DFT results

Task: estimate the HSE result for $\mathrm{Al_{Hf}}$ in o-HfO$_{2}$ (Pca2$_{1}$) (charge 0, spin 1/2, about C1 symmetry, nucleus: O with 1 Al at 1.97 Å and 2 Hf at 2.36 to 2.44 Å, with the most spin) (remark: a lower, rearranged state exists; the electron may be partly the host's own).
Answer: Fermi contact hyperfine coupling a$_{iso}$ of ¹⁷O -50.5 MHz, ¹⁷O dipolar hyperfine coupling T (A∥ = a$_{iso}$ + 2T) -124 MHz, eQV_zz/h at the ¹⁷O nucleus -13.3 MHz, EFG asymmetry parameter η 0.29, Voronoi spin population of the atom 0.822 electrons and s-projected spin magnetization within the atom's PAW sphere 0.012 electrons

Q: What does DD-PBE0 on HSE06 geometries give for $\mathrm{Cu_{i}}$ in α-quartz SiO$_{2}$ (P3$_{2}$21) (charge +2, spin 1/2, about C1 symmetry, nucleus: O with 2 Si at 1.68 to 1.69 Å and 1 Cu at 1.89 Å, 1.89 Å from the atom with the most spin, mean of 2 alike)?
A: The Fermi contact hyperfine coupling a$_{iso}$ of ¹⁷O is -29.1 MHz, the ¹⁷O dipolar hyperfine coupling T (A∥ = a$_{iso}$ + 2T) is -8.26 MHz, the eQV_zz/h at the ¹⁷O nucleus is 5.26 MHz and the Voronoi spin population of the atom is 0.039 electrons.